{"compound": "SiI* → I* + Si* on the Si-terminated HfSi(210) surface (b < c < a setting)", "method": "rev-vdW-DF2", "r(Si···I) of the scissile bond in the transition structure [Å]": 3.13, "magnitude of the imaginary vibrational wavenumber at the saddle point, slab kept rigid [1/cm]": 24, "q_Bader(ads) at the TS [e]": -0.74, "E_ZPE(TS) − E_ZPE(IS) [eV]": -0.01}